We ran GGA-PBEsol on boron suboxide [R-3m, rhombohedral] (ε = +1.6% along [1-100], all other strain components zero) and found that its lowest optical-branch frequency at the BZ center (negative for an imaginary mode) is 369.0 cm⁻¹, its average ε∞ is 5.837 and its isotropically averaged refractive index n(λ → ∞) is 2.416.
We ran GGA-PBE on the lead aluminum niobium oxide Pb2AlNbO6 [P4/mmm, tetragonal] (biaxially strained by +2% in the (001) plane) and found that its lowest optical-branch frequency at the BZ center (negative for an imaginary mode) is -177.3 cm⁻¹.
When wurtzite zinc oxide [P6_3mc, hexagonal] (under 10 GPa pressure) is calculated with GGA-PBE, the lowest optical-branch frequency at the BZ center (negative for an imaginary mode) is 85.19 cm⁻¹.
When sylvanite AuAgTe4 (ε = +1.5% along [010], all other strain components zero) is calculated with r²SCAN, the lowest optical-branch frequency at the BZ center (negative for an imaginary mode) is 41.09 cm⁻¹.
When SrLaZnSbO6 [F-43m] is calculated with GGA-PBE, the lowest optical-branch frequency at the BZ center (negative for an imaginary mode) is -218.9 cm⁻¹, the average ε∞ is 4.806, the isotropically averaged refractive index n(λ → ∞) is 2.192 and the Δn (ne − no) is 0.000.
We ran PET-OMAD-S+D3(BJ) (machine-learned potential) on In2Ga3P3As2 [Cm] and found that its lowest optical-branch frequency at the BZ center (negative for an imaginary mode) is 54.97 cm⁻¹.
We ran r²SCAN on the silver copper antimonide AgCu2Sb [F-43m, cubic] (under 6 GPa pressure) and found that its lowest optical-branch frequency at the BZ center (negative for an imaginary mode) is 63.27 cm⁻¹.
When Hf3Zr2C4N [R3m, rhombohedral] is calculated with SevenNet-l3i5 (machine-learned potential), the lowest optical-branch frequency at the BZ center (negative for an imaginary mode) is 76.80 cm⁻¹.
When orthorhombic silicon disulfide (under 8 GPa pressure) is calculated with PBE+D3(BJ), the lowest optical-branch frequency at the BZ center (negative for an imaginary mode) is 154.3 cm⁻¹, the average ε∞ is 6.104 and the isotropically averaged refractive index n(λ → ∞) is 2.470.
We ran GGA-PBEsol on rocksalt hafnium nitride (biaxially strained by -2.4% in the (001) plane) and found that its lowest optical-branch frequency at the BZ center (negative for an imaginary mode) is 483.6 cm⁻¹.
We ran MACE-MPA-0 (machine-learned potential) on TaSbS5 [Cmcm] and found that its lowest optical-branch frequency at the BZ center (negative for an imaginary mode) is -95.04 cm⁻¹.
We ran SevenNet-0 (machine-learned potential) on the lead tin niobium oxide Pb2SnNb3O9 [P-3m1, trigonal] and found that its lowest optical-branch frequency at the BZ center (negative for an imaginary mode) is -95.72 cm⁻¹.
When the copper mercury bromide Cu2HgBr4 [I-42m, tetragonal] is calculated with GGA-PBEsol, the lowest optical-branch frequency at the BZ center (negative for an imaginary mode) is 34.88 cm⁻¹.
When SnGeSi2O8 [P2/m, monoclinic] is calculated with SevenNet-l3i5 (machine-learned potential), the lowest optical-branch frequency at the BZ center (negative for an imaginary mode) is 149.3 cm⁻¹.
When InSn intermetallic [P6_3/mmc, hexagonal] (biaxially strained by -1% in the (11-20) plane) is calculated with GGA-PBEsol, the lowest optical-branch frequency at the BZ center (negative for an imaginary mode) is 77.33 cm⁻¹.
When Hg7ZnSe3Te5 [R3m, rhombohedral] is calculated with Stillinger-Weber (force field), the lowest optical-branch frequency at the BZ center (negative for an imaginary mode) is 14.84 cm⁻¹.